First-principles data

1. lanthanum rhodium antimonide La<sub>3</sub>RhSb (space group #62): r2SCAN+rVV10 K<sub>0</sub> 50 GPa
2. nickel niobium sulfide NiNb<sub>4</sub>S<sub>8</sub> (space group #194): DFT (r2SCAN) K<sub>0</sub> 80 GPa
3. Sr-Pt-Cd compound SrPtCd (space group #62): r2SCAN+rVV10 K<sub>0</sub> 71 GPa
4. W7Mo (space group R-3m): DFT (r2SCAN) K<sub>0</sub> 314 GPa
5. NbNiB2 (space group Pnma): DFT (r2SCAN) K<sub>0</sub> 286 GPa
6. Hf-Pt-Zn compound HfPtZn (space group #63): DFT-PBEsol K<sub>0</sub> 175 GPa
7. dolomite CaMg(CO3)2 (space group R-3): r2SCAN+U K<sub>0</sub> 99 GPa; vs experiment: bulk modulus 94 GPa (dolomite)
8. Ca-Cu-In compound CaCuIn<sub>3</sub> (space group #62): r2SCAN+rVV10 K<sub>0</sub> 60 GPa
9. hafnium aluminum carbide Hf<sub>3</sub>Al<sub>4</sub>C<sub>6</sub> (space group #166): DFT-PBEsol K<sub>0</sub> 203 GPa
10. La-Pd-Ga compound LaPdGa (space group #62): DFT (r2SCAN) K<sub>0</sub> 84 GPa
11. Cs<sub>3</sub>Ta(O<sub>2</sub>)<sub>4</sub> (space group #121): DFT (r2SCAN) K<sub>0</sub> 31 GPa
12. cesium bismuth copper sulfide CsBi<sub>2</sub>CuS<sub>4</sub> (space group #36): r2SCAN+rVV10 K<sub>0</sub> 31 GPa